r2SCAN+SOC run on Mg2In7 (0001) (P-31m, trigonal), 21.9 Å slab finished: surface energy σ = 0.55 J m-2
GGA-PBEsol run on Ta5Mn4Rh (P4/mmm, tetragonal) finished: ΔEf = -0.28 eV/atom
BEEF-vdW run on Ba3Fe3Si2TaO14 (P321), neutral Si vacancy, 46-atom cell, from the pure elements (remark: not the ground state; doubtful: it includes the strain energy of another functional's geometry) finished: ΔEf = 10.31 eV
r²SCAN run on Hf2FeCoNi5 (P-1, triclinic) finished: ΔEf = -0.37 eV/atom
r²SCAN run on ordered Cs0.5K0.5Te0.5Se0.5 (P3m1, trigonal) finished: a-axis length = 5.571 Å, c-axis length = 6.673 Å, mass per unit volume = 3.504 g/cm^3, average distance from each atom to its closest neighbor = 3.090 Å, mean shortest distance from Te to any other atom = 2.604 Å
HISS run on stannite copper cadmium tin sulfide (I-42m, tetragonal), strontium substitutional on cadmium (SrCd), 1 in every 4 substituted finished: theoretical E_gap (HOMO-LUMO) = 1.544 eV
GGA-PBEsol run on NaAcPb2S4 (100) (I4/mmm, tetragonal), 14.8 Å slab finished: electron affinity = 3.31 eV
GGA-PBEsol run on OsRuP4 (P2/m, monoclinic), cobalt substitutional on ruthenium (CoRu), 1 in every 8 substituted finished: net μ_spin per cell = 1 μB, maximum site-projected spin moment = 0.579 μB